Computed values

## hafnon (HfO<sub>4</sub>Si), P–vacancy complex (P<sub>Si</sub>–V<sub>O</sub>), charge 0, spin 1/2, about Cs symmetry, nucleus: Hf with 7 O at 2.11 to 2.28 Å, 3.58 Å from the atom with the most spin
DD-PBE0 on HSE06 geometries results
remark: hardly checked against measurements for such a metal; this charge is never the stable one; the orbital term is left out, and may be large; the isotropic part lacks core polarization
isotropic component of the ¹⁷⁷Hf hyperfine tensor: 77.2 MHz
dipolar ¹⁷⁷Hf hyperfine coupling constant T (A∥ = a<sub>iso</sub> + 2T): 7.36 MHz

## baddeleyite-type HfO<sub>2</sub>, N–Zr complex (N<sub>O</sub>–Zr<sub>Hf</sub>), charge 0, spin 1/2, on the O site with 3 Hf at a mean 2.08 Å, about C1 symmetry, nucleus: Hf with 6 O at 2.06 to 2.26 Å and 1 N at 2.11 Å, 2.11 Å from the atom with the most spin
HSE06 results
remark: this charge is never the stable one; the isotropic part lacks core polarization
isotropic component of the ¹⁷⁷Hf hyperfine tensor: -22.4 MHz
dipolar ¹⁷⁷Hf hyperfine coupling constant T (A∥ = a<sub>iso</sub> + 2T): 1.65 MHz

## alpha-quartz GeO<sub>2</sub> (space group P3<sub>1</sub>21), Hf–Hf complex (Hf<sub>Ge</sub>–Hf<sub>Ge</sub>), charge +1, spin 1/2, about C1 symmetry, nucleus: Hf with 5 O at 1.92 to 2.28 Å, part of the defect, 2.13 Å from the atom with the most spin
DD-PBE0 on HSE06 geometries results
remark: a lower, rearranged state exists; the isotropic part lacks core polarization
isotropic component of the ¹⁷⁷Hf hyperfine tensor: -30.9 MHz
dipolar ¹⁷⁷Hf hyperfine coupling constant T (A∥ = a<sub>iso</sub> + 2T): -0.61 MHz

## wurtzite AlN, Hf–Zr complex (Hf<sub>Al</sub>–Zr<sub>Al</sub>), charge +1, spin 1/2, about C1 symmetry, nucleus: Hf with 4 N at 2.03 to 2.08 Å, part of the defect, 3.05 Å from the atom with the most spin
HSE06 results
remark: hardly checked against measurements for such a metal; the isotropic part lacks core polarization
isotropic component of the ¹⁷⁷Hf hyperfine tensor: 35.3 MHz
dipolar ¹⁷⁷Hf hyperfine coupling constant T (A∥ = a<sub>iso</sub> + 2T): 23.4 MHz

## ordered Hf<sub>0.5</sub>Zr<sub>0.5</sub>O<sub>2</sub> (space group Pc), Al–N complex (Al<sub>Zr</sub>–N<sub>O</sub>), polar orthorhombic phase, Hf and Zr in alternate (001) planes, charge -1, spin 1/2, on the O site with 1 Hf and 2 Zr at a mean 2.11 Å, about C1 symmetry, nucleus: Hf with 6 O at 2.02 to 2.32 Å and 1 N at 2.22 Å, 2.22 Å from the atom with the most spin
r²SCAN on HSE06 geometries results
remark: the isotropic part lacks core polarization
isotropic component of the ¹⁷⁷Hf hyperfine tensor: -23.1 MHz
dipolar ¹⁷⁷Hf hyperfine coupling constant T (A∥ = a<sub>iso</sub> + 2T): 0.58 MHz